Computed values

According to r2SCAN meta-GGA, a (10-11)-oriented surface of hexagonal MgPt2Si (space group P6_3/mmc) has a surface energy of 1.39 J/m2. At the r2SCANh level, cubic Mg24Cd6AuGaS32 (space group P-43m) shows a volume of 23.0 Å³/atom. According to r2SCAN+U, rhombohedral FeCrO3 (space group R3c) has a formation energy of -2.03 eV/atom. At the r2SCAN meta-GGA level, monoclinic MgHf23C12N12 (space group Pm) shows a bulk modulus of 257 GPa. According to r2SCAN meta-GGA, cubic GdGa15As16 (space group I-43m) has a formation energy of -0.46 eV/atom. At the GGA-PBEsol level, cubic Ni7Si (space group Fm-3m) shows a net magnetic moment of 0.30 μB/atom. At the r2SCAN meta-GGA level, a (132)-oriented surface of orthorhombic Th2Tc3CoSi4 (space group Ccce) (ISPIN = 1) shows a surface energy of 1.75 J/m2. At the the study of a defect (r2SCAN, against HSE06's band edges, with one trapped carrier's self-interaction removed) level, Li on Mg's site in Mg2SeS (space group Pmmn) shows a defect's formation energy in mid-gap, under the growth that favours it of -0.74 eV. According to r2SCAN meta-GGA, rhombohedral Lu3ScO6 (space group R-3) has a formation energy of -3.86 eV/atom. According to r2SCAN+rVV10, tetragonal LiBaAgSnS4 (space group I-4) has a volume of 24.0 Å³/atom. According to r2SCAN+rVV10, orthorhombic Ba2ScInSe5 (space group Cmc2_1) has a net magnetic moment of 0.00 μB/atom. At the r2SCAN+U level, orthorhombic Cu5NiMn6O16 (space group C222_1) shows a volume of 10.2 Å³/atom. At the r2SCAN meta-GGA level, a dilute Cu solute in hexagonal Hf2Zr2WC5 (space group P6_3/mmc) shows a heat of solution of Cu of 2.56 eV, a heat of solution of Cu at saturation of 2.56 eV, a change of volume by one atom of Cu of 10.9 Å³ and an excess of the heat at saturation over that from the element of 0.00 eV. According to a learned potential, harmonic, on a structure that the potential relaxed and DFT didn't, tetragonal Ag10Tc(PO4)4F (space group I-4) has a lowest optical phonon at Γ (negative if imaginary) by a learned potential of -52 cm⁻¹, a highest phonon at Γ without the LO shift by a learned potential of 1079 cm⁻¹, a lowest phonon among the waves that double the cell (negative if imaginary) by a learned potential of -56 cm⁻¹, a most imaginary phonon (negative, or 0 if there is none) by a learned potential of -56 cm⁻¹ and a top of the phonon spectrum by a learned potential of 1111 cm⁻¹. According to r2SCAN+rVV10, triclinic LiGdHg30Se8S24 (space group P1) has a volume of 26.0 Å³/atom. At the the study of adsorption in BEEF-vdW (on RPBE's structures) level, the (011) surface of orthorhombic NiGe (space group Pnma) (slab: large) shows a spread of the adsorption energy of C over BEEF-vdW's ensemble of 0.27 eV, a spread of the adsorption energy of CH3 over BEEF-vdW's ensemble of 0.10 eV and a spread of the adsorption energy of C less that of CH3 over BEEF-vdW's ensemble of 0.24 eV. At the r2SCAN+rVV10 level, monoclinic Cs10LiBiCu4Nb4Te20 (space group C2) shows a formation energy of -0.80 eV/atom. According to r2SCAN+U, Ra2CePtO6 (space group Fm-3m) has a formation energy of -2.65 eV/atom. At the r2SCAN+D4 level, rhombohedral LiSb5Te2 (space group R-3m) shows a density of 6.33 g/cm³ and a states at Fermi level of 0.117 per eV per atom. At the r2SCAN+D4 level, hexagonal WS2 (space group P-62c) shows a barrier to sliding of 0.12 meV/Å² and a barrier to sliding, at the harder gap if there are two of 0.12 meV/Å². According to r2SCAN+rVV10, orthorhombic GaAl3Ge4As4O24 (space group Cmm2) has an electrons' distance to the next band at their edge of 1.10 eV, a holes' least distance to the next band, among the states near their edge of 0.05 eV, a hole mass in the lightest direction of 1.26 mₑ, a hole mass in the heaviest direction of 3.04 mₑ, a distance from the holes' edge to the other spin's of 0.00 eV and a holes' distance to the next band at their edge of 0.28 eV. At the r2SCAN meta-GGA level, a (10-10)-oriented surface of hexagonal Hf2WC3 (space group P6_3/mmc) shows a surface energy of 2.74 J/m2. At the r2SCAN meta-GGA level, tetragonal CoNi2Pt (space group P4/mmm) shows a largest atomic moment of 2.11 μB, a magnetisation of 0.98 T, a size of the spin polarisation at Fermi level of 65 % and a lead of parallel spins over the best other order of 80 meV per magnetic atom. According to HSE06 with spin-orbit coupling where it matters, over all directions, monoclinic Tl2GeO3 (space group C2/c) (carriers: electrons) has a mean electron effective mass of 0.63 m_e. At the r2SCAN meta-GGA level, a (21-30)-oriented surface of hexagonal ScAlO3 (space group P6_3cm) shows a surface energy of 1.42 J/m2. At the r2SCAN meta-GGA level, a (10-10)-oriented surface of trigonal Mn2CoAs3 (space group P-3m1) shows a work function of 4.96 eV. According to r2SCAN meta-GGA, orthorhombic La2Ni3Ge5 (space group Ibam) has a formation energy of -0.69 eV/atom. According to r2SCAN meta-GGA, tetragonal MnFeAl4 (space group P4/mmm) (ISPIN = 1) has a volume of 12.7 Å³/atom. At the r2SCAN meta-GGA level, a (001)-oriented surface of tetragonal Ba4Sn2RuO10 (space group I4/mmm) shows a surface energy of 0.51 J/m2. According to r2SCAN meta-GGA, trigonal Nb3Pt2B7 (space group P-3m1) has a density of 10.19 g/cm³, an energy above competing phases of 149 meV/atom, a cohesive energy of 6.68 eV/atom and a states at Fermi level of 0.42 per eV per atom. At the r2SCAN meta-GGA level, trigonal CeGeAsO6 (space group P312) shows a bulk modulus of 169 GPa. According to r2SCAN meta-GGA, Bi2In3O5F5 (space group P-1) has a volume of 13.8 Å³/atom.